DFT results

(010) alpha-dimagnesium silicate surface; DFT-r2SCAN; adsorption energy of whole CH4 in r2SCAN -0.34 eV
Sr$_3$PoO$_6$ [P2$_1$/c]; DFT-r2SCAN; formation energy -2.33 eV/atom
K3GaAs2 [Ibam], (100) surface; HSE06, as a correction to r²SCAN+rVV10; ionisation energy by HSE06 2.64 eV; electron affinity by HSE06 1.15 eV
Cs$_2$BeTi$_3$O$_8$ [P2$_1$]; DFT-HSE06; calculated band gap 4.38 eV
BeAl$_2$Si$_{34}$C$_{36}$ [Cm]; DFT-r2SCAN; formation energy -0.26 eV/atom
Mn$_7$Pt$_2$I$_{14}$ [P$\bar{3}$]; r²SCAN+U+rVV10; shear modulus 8 GPa; Young's modulus 21 GPa
Hf5Sn2B8 [P-6m2]; DFT-PBEsol; shear modulus 146 GPa; Young's modulus 345 GPa
Zr3Ru12AlC4 [Cmmm]; DFT-r2SCAN; bulk modulus 275 GPa
In$_2$SiSe$_4$ [I222]; r²SCAN+rVV10; volume 28.9 Å³/atom
Ba3La2Bi3 [P63/mcm], (0001) surface; DFT-r2SCAN (remark: on the first side of (0001), next to Ba); barrier to splitting gaseous CH4 in r2SCAN 0.79 eV; barrier to splitting adsorbed CH4 in r2SCAN 0.93 eV; transition-state energy for splitting CH4 in r2SCAN 0.79 eV
MgGa$_2$GeP$_4$ [I$\bar{4}$2m]; DFT-r2SCAN; bulk modulus 79 GPa
Mg2CdZn2S5 [I-4m2]; DFT-r2SCAN; electronic permittivity by r2SCAN 4.70